DFT results

compound, symmetry, system, method, E_strain [meV atom⁻¹], uniaxial tensile stress (negative in compression) [GPa]
KLaS2, R-3m, +1.5% uniaxial strain along [1-100], r2SCAN meta-GGA, 1.429, 1.056